HSE06 predicts that H_i in a-InGaZnO4 (Δμ = 0 relative to ½H2, E_F = CBM, sample 5 with 168 atoms) (remark: a learned potential made the glass; not checked against measurements) has a formation energy at the most stable site in charge state +1 of -0.98 eV and a formation energy E_f at the most favorable site for charge -1, with the -1 state restricted to the hydride of 0.54 eV. RPBE gives SiO2 [P3121] (α-quartz structure, in uniaxial strain normal to (0001), lateral lattice held) (remark: past the peak, where the crystal may have given way) a true axial stress σ_t under 36.8% tensile strain of 46.7 GPa.